At the DFT (PBEsol) level, randomly located carbon interstitial defects (C_i) in NiSi (space group No. 62) (6.2 defects/100 lattice sites, MLIP-chosen starting site) (remark: the interstitials may not be on their most stable site; many defects may have changed form on relaxing; a cell changed shape, which a film might not allow) shows a typical nearest-neighbor distance d(C–C) of 3.05 Å, a typical interatomic distance from carbon to the closest nickel atom of 1.99 Å, a typical interatomic distance from carbon to the closest silicon atom of 1.88 Å, a typical nearest-neighbor distance d(Ni–Ni) of 2.56 Å, a typical interatomic distance from nickel to the closest silicon atom of 2.26 Å and a typical nearest-neighbor distance d(Si–Si) of 2.63 Å.
At the rev-vdW-DF2//r2SCAN+rVV10 level, the reaction [C4H7O]* + HfCp(NMe2)3 → NMe2* + [C4H7O]Hf(C5H5)(NMe2)2* (HfCp(NMe2)3 = (cyclopentadienyl)tris(dimethylamido)hafnium) at a full inhibitor layer of butanal (bound by butanal → C4H7O* + ½ H2; 3.8 per nm²) on bare ruthenium(0001) (1.57 nm² surface unit cell) (remark: not checked against measurements; an unconfirmed saddle) shows a transition-state energy referenced to the reactants at infinite separation of 2.23 eV and an Ea from the adsorbed state of 2.81 eV.
According to r2SCAN meta-GGA, polar orthorhombic (Pca21) Hf₀.₅Zr₀.₅O₂ with Ce on 12.5% of the cation sites ((001) film, 0% biaxial strain, Hf₁₄Zr₁₄Ce₄O₆₄ SQS cell, single domain, axis 1 = long axis, axis 3 ∥ P (fluorite reference)) (remark: not checked against measurements) has an elastic tensor component C44 of 84 GPa, an elastic tensor component C55 of 76 GPa and an elastic tensor component C66 of 112 GPa.
At the r2SCAN molecular dynamics level, one impact of a neutral 50 eV Ar atom on bare Cu(111) slab (normal impact on a slab at 0 K, aimed 0.1 Å away from the topmost Cu, with a top Cu atom 0.10 Å off the incident axis and another Cu, 2.1 Å deep, 1.36 Å off it, signed depth from the topmost host atom, negative outward) (remark: one trajectory, not a mean) shows a substrate kinetic energy Ek at 166.5 fs of 11.69 eV.
At the rev-vdW-DF2 level, F atom adsorbed on the Mo(111) surface shows a ΔZPE of adsorption of 0.04 eV, a total net Bader charge summed over the adsorbate atoms of -0.65 e, a ΔΦ upon adsorption (1 adsorbate per 1.2 nm²) of 0.35 eV and an upper end of the adsorbate's harmonic vibrational spectrum of 548 cm^-1.
According to r2SCAN meta-GGA, an O atom (bonded to 1 Ga and 2 Zn at 1.83 to 2.02 Å) in amorphous InGaZnO4 (cooled at 270 K/ps) (defect-free, quenched sample 7) (remark: such values missed their lab check; a learned potential made the glass) has a nuclear quadrupole coupling constant C_Q of ¹⁷O of 4.43 MHz and a quadrupolar asymmetry parameter ηQ of 0.81.
At the HSE06 hybrid DFT level, the point defect Clᵢ in CuAu-I ordered In₀.₅Ga₀.₅As (atomically ordered alloy, minimum-energy site along the migration pathway) (remark: a rival form or path lies close; not checked against measurements) shows a P_min (q = +1, EF at VBM), lowest principal value of the elastic dipole tensor Pij (P > 0 for expansion) of 5.3 eV, an intermediate principal double-force moment of the defect (elastic dipole, positive = expansive), charge +1, Fermi level at the top of the valence band of 6.4 eV and a maximum principal elastic dipole, charge +1, EF − E_VBM = 0 (positive for expansion) of 20.1 eV.
At the r2SCAN meta-GGA level, the point defect Rh_Si in ordered Ge₀.₂₅Si₀.₇₅ (space group No. 115) (ordered alloy, Wyckoff 1c, site NN: 4 Si, d_avg = 2.36 Å) shows a shortest Rh–Si separation, defect charge +1 of 2.31 Å, an off-center displacement of Rh (charge state +1) of 0.08 Å, a shortest Rh–Si separation, defect charge 0 of 2.31 Å, an off-center displacement of Rh (charge state 0) of 0.10 Å, a shortest Rh–Si separation, defect charge -1 of 2.28 Å and an off-center displacement of Rh (charge state -1) of 0.27 Å.
At the CCSD(T)//ωB97X-D3(BJ) level, the gas-phase dissociative electron attachment e⁻ + SnH(vinyl) → SnH + C2H3⁻ (remark: not checked against measurements) shows a reaction threshold energy from thermochemistry at 0 K of 2.07 eV.
At the PBEsol + dilute-defect thermodynamics level, the point defect V_Si in W₅Si₃ (space group No. 140) (Si(8h)) (remark: not checked against measurements) shows an effective defect formation energy in the stoichiometric compound at low temperature of 1.70 eV.
According to r2SCAN meta-GGA, C_Si-C_N in beta-Si₃N₄ (-1 charge state, on the nitrogen site with 3 silicon neighbors between 1.73 and 1.74 Å) has a mean Bader charge on 2 N atoms at 1.9 Å from the defect centre of -1.86 e, a mean Bader charge on 2 Si atoms at 2.3 Å from the defect centre of 3.01 e, an atoms-in-molecules (AIM) charge of one nitrogen atom 2.6 Å from the defect's center of -2.20 e, a mean Bader charge on 2 Si atoms at 3.0 Å from the defect centre of 3.07 e, a mean Bader charge on 2 N atoms at 3.1 Å from the defect centre of -2.32 e and a mean Bader charge on 2 N atoms at 3.3 Å from the defect centre of -2.31 e.
At the scalar-relativistic MP2 level, an isolated Ba⁰–Hg⁰ atom pair (lowest-energy state found, zero impact parameter, as a function of c.m. collision energy) (remark: not checked against measurements) shows a distance of closest approach r0 at E = 1 eV of 2.766 Å, a distance of closest approach r0 at E = 3 eV of 2.369 Å, a distance of closest approach r0 at E = 10 eV of 1.957 Å, a distance of closest approach r0 at E = 30 eV of 1.628 Å, a distance of closest approach r0 at E = 100 eV of 1.308 Å and a distance of closest approach r0 at E = 300 eV of 1.048 Å.
According to B2GP-PLYP-D3(BJ)//ωB97X-D3(BJ), the gas-phase dissociative ionization e⁻ + Nb(NtBu)Cl3 → Nb(NtBu)Cl2⁺ + Cl + 2 e⁻ (remark: not checked against measurements) has a reaction threshold energy from thermochemistry at 0 K of 12.12 eV.
According to r2SCAN meta-GGA, polar orthorhombic HfO₂ (space group Pca2_1) with 9.38% of the cations replaced by Sc and 9.38% by P (cell and ions relaxed to zero stress, single Hf₂₆Sc₃P₃O₆₄ SQS cell, single-domain state, 1 along the long axis, 3 along P measured from the fluorite phase) (remark: not checked against measurements) has a piezoelectric coefficient d31 of -6.6 pm/V, a piezoelectric coefficient d32 of -2.2 pm/V, a piezoelectric coefficient d15 of -4.1 pm/V and a piezoelectric coefficient d24 of 8.8 pm/V.
According to transition-state theory on optB88-vdW//r2SCAN+rVV10, the reaction Si(nPr)Cl3 → SiC3H7* + Cl* + Cl* + Cl* (Si(nPr)Cl3 = trichloro(propyl)silane) on bare tungsten(110) (1.13 nm² slab cell, gas phase at 10 Pa) (remark: r2SCAN+rVV10 missed its lab check on sticking probabilities; a higher saddle may lie on the way; an approximate top, which may be no true saddle; with estimated vibrations) has a log10 of net reaction events per site per second at 150 °C, disregarding competing reactions of 4.2, a log10 of net reaction events per site per second at 250 °C, disregarding competing reactions of 3.5, a log10 of net reaction events per site per second at 350 °C, disregarding competing reactions of 2.8 and a log10 of net reaction events per site per second at 450 °C, disregarding competing reactions of 2.3.
At the rev-vdW-DF2 level, the reaction tmeda* + O* → CH3N(CH3)CH2CHN(CH3)CH3* + OH* on Co(0001) (tmeda: tetramethylethylenediamine) (remark: this method missed its lab check; a lower path, on which other bonds change too, may exist) shows an Ea relative to separately adsorbed reactants of 1.39 eV.
At the HSE06 hybrid DFT level, S substituting for Sn in free-standing monolayer 1T-SnS₂ (remark: such sites, shapes and spins missed their lab check) shows a total magnetic moment (spin only) in charge state +2 of 0.0 μ_B, a total magnetic moment (spin only) in charge state +1 of 1 μ_B, a total magnetic moment (spin only) in charge state 0 of 0.0 μ_B, a total magnetic moment (spin only) in charge state -1 of 1 μ_B and a total magnetic moment (spin only) in charge state -2 of 0.0 μ_B.
According to r2SCAN+rVV10 on rescaled r2SCAN geometries, the V_N–H complex in TaN (space group No. 189) (H with 5 Ta and 2 N neighbors, including N vacancy formation, chemical potentials from gaseous H₂ for H and the pure element for N) (remark: not checked against measurements) has an E_sol (no ZPE) of 4.00 eV and a ZPE-corrected solution energy (ZPE from r2SCAN) of 4.05 eV.
According to PBE0-D3(BJ)//ωB97X-D3(BJ), the gas-phase ion-pair formation e⁻ + MoCl3I → MoCl2I⁺ + Cl⁻ + e⁻ (remark: not checked against measurements) has a reaction threshold energy from thermochemistry at 0 K of 8.63 eV.
According to harmonic transition-state theory on RPBE//rev-vdW-DF2, CH₂CH(a) → CH₂C(a) + H(a) on the Si-terminated (112) face of the tetragonal polymorph of WSi₂ (remark: the surface itself rearranges; the barrier may be too low, as DFT didn't follow the whole path) has a base-10 logarithm of the per-site reverse rate constant in s⁻¹ at 300 °C and unit coverages of 3.9.
At the PBEsol + Boltzmann transport with a constant mean free path level, LiCa₂Ge₃ (space group No. 58) (r2SCAN-optimized geometry with lattice parameters c < a < b) (remark: the same calculation in r2SCAN missed its lab check; so anisotropic that a polycrystal's value can lie far from the mean; numerically unsure, as it hardly conducts in one direction) shows an apparent carrier concentration from the magnitude of the mean Hall coefficient at 295 K of 0.790 ×10²² cm⁻³.
According to transition-state theory on rev-vdW-DF2//r2SCAN+rVV10, the reaction SiMe3* → SiMe2* + Me* (further dissociation; following SiMe3(NMe2) → SiMe3* + NMe2*; the grafted Si is bonded to one Ir of the surface) on clean (111) surface of Ir (surface cell area 1.02 nm²) (remark: not checked against measurements) has a base-10 logarithm of the rate constant (s⁻¹) at 100 °C, with the start of the path as the reference state of 6.7, a base-10 logarithm of the rate constant (s⁻¹) at 200 °C, with the start of the path as the reference state of 7.8, a base-10 logarithm of the rate constant (s⁻¹) at 300 °C, with the start of the path as the reference state of 8.6 and a base-10 logarithm of the rate constant (s⁻¹) at 400 °C, with the start of the path as the reference state of 9.1.
At the HSE06-D3(BJ)//r2SCAN+rVV10 level, the etch step (*O)SiF3 + HF(g) + NH3(g) → *OH + NH3(g) + SiF4(g) (HF breaking the last Si-O back bond, with NH3 as the proton's relay; once the site has reacted with 1 HF) on a-SiO₂ surface at a coverage of 4.1 F nm⁻² (reaction site: Si, initial bonds to F: 1.56, 1.57 and 1.57 Å, to O: 1.61 Å, bond broken: 1.61 Å, cell area: 1.45 nm²) (remark: not checked against measurements; one patch of a glass that a learned potential made; one site of one small amorphous model; the surface is metastable, as it has a lower form) shows a reaction energy from separated reactants to separated products of -0.18 eV, a ΔEr for the most favorable site identified (isolated reactants → isolated products) of -0.23 eV, a reaction energy from separated reactants to adsorbed products of -1.27 eV and a desorption energy E_des of both gas-phase products of 1.09 eV.
According to r2SCAN meta-GGA, a dangling bond on an Al atom bonded to three N, near Si₃N₄/polar-Al₀.₂₅Ga₀.₇₅N interfaces (0.7 Å into the Al0.25Ga0.75N from interface 1, the metal face, (0001), of Al0.25Ga0.75N against Si3N4, total charge 0, reaction: among the atoms of Al-H + HF, a step that breaks Al-H and N-H and forms H-H) (remark: one path at one site in one model; a more direct path may be much lower; not checked against measurements) has an energy of the transition state with respect to a lone neutral passivated site and a free HF molecule of -0.66 eV.